{"compound": "AgFe2Cl6 (silver iron chloride)", "space_group": "#5", "method": "r²SCAN+U+rVV10 shifted to the HSE06 gap", "refractive index (589 nm, 16° from c)": 1.98, "n (E ∥ b, λ = 589 nm)": 2.12, "n (λ = 589 nm, E at 28° to a)": 2.39}
{"compound": "Ti2P (titanium phosphide)", "space_group": "#62", "method": "DFT-r2SCAN", "absorption cross section per particle volume (C_abs/V) for a small sphere immersed in water, 400 to 700 nm [μm²/μm³]": 14, "absorption cross section per particle volume (C_abs/V) for a small sphere immersed in water, 700 to 1350 nm [μm²/μm³]": 5.0}
{"compound": "CaCo2GeP", "space_group": "#107", "method": "DFT-r2SCAN", "remark": "With all its spins parallel, the crystal lies 2.9 meV per spin above this order in r2SCAN, which is far less than in the model. So its spins don't follow the model, and none of these values can be relied on", "average spin moment per Co atom including induced moments [Bohr magnetons]": 0.55}
{"compound": "InGeNbO6", "space_group": "#102", "method": "DFT-r2SCAN", "average electron effective mass [mₑ]": 1.00}
{"compound": "Sr3Tl5 intermetallic", "space_group": "#63", "method": "DFT-r2SCAN", "absorption cross section per particle volume (C_abs/V) for a small sphere immersed in water, 400 to 700 nm [μm²/μm³]": 26, "absorption cross section per particle volume (C_abs/V) for a small sphere immersed in water, 700 to 1350 nm [μm²/μm³]": 4.1}
{"compound": "NaLiZnF4 (sodium lithium zinc fluoride)", "space_group": "#63", "method": "DFT-r2SCAN", "hole eff. mass (a direction) [mₑ]": 4.9, "b-axis hole effective mass [mₑ]": 26, "hole effective mass along the c axis [mₑ]": 31}
{"compound": "Sn2Bi2Po5", "space_group": "#164", "system": "119Sn nuclear gamma resonance (NGR) spectrum", "method": "r²SCAN+rVV10", "isomer shift (IS) at the Sn site relative to CaSnO3 or SnO2 [mm/s]": 3.38, "quadrupole splitting (QS) at the Sn site [mm/s]": -0.01, "EFG tensor eigenvalue Vzz for Sn [×10²¹ V/m²]": 0.176, "EFG asymmetry parameter η at the Sn site": 0.00}
{"compound": "Fr2KZnF6 (francium potassium zinc fluoride)", "space_group": "#225", "method": "DFT-r2SCAN", "N(EF) including spin-orbit coupling [per eV per atom]": 0.89}
{"compound": "C33H33Fe3MoO3P3", "space_group": "#146", "method": "r²SCAN+rVV10", "average Bader charge of Mo [e]": 1.16, "average Bader charge of Fe [e]": 0.84, "average Bader charge of H [e]": -0.03, "average Bader charge of C [e]": -0.12, "average Bader charge of P [e]": 1.64, "average Bader charge of O [e]": -1.24}
{"compound": "Y6AsP2Se3", "space_group": "#12", "method": "DFT-r2SCAN", "optical reflectivity R at 450 nm [%]": 24, "optical reflectivity R at 550 nm [%]": 17, "optical reflectivity R at 633 nm [%]": 8, "optical reflectivity R at 650 nm [%]": 8}
{"compound": "Sc2CHF", "space_group": "#156", "method": "DFT-r2SCAN", "EFG tensor eigenvalue Vzz for F [×10²¹ V/m²]": 0.65, "EFG asymmetry parameter η at the F site": 0.00}
{"compound": "BaRhIn3Sn", "space_group": "Pmma", "method": "DFT-r2SCAN", "ΔEf [eV atom⁻¹]": -0.52}